Simulation summary

Formula & Symmetry & Method & Volume [A^3/atom] \\
\hline
Ga$_2$YZn & P4/mmm & HSE & 19.0 \\